Within r²SCAN, a (11-20)-oriented HfSe₄Zr surface (R-3m) (film thickness 7.4 Å) is found to have a density of electronic states g(E) within roughly 0.2 eV on either side of the Fermi level of 0.249 states/eV per atom.
Within GGA-PBEsol, a (11-20)-oriented AlGeSr surface (P-6m2) (film thickness 8.6 Å) is found to have a density of electronic states g(E) within roughly 0.2 eV on either side of the Fermi level of 0.541 states/eV per atom.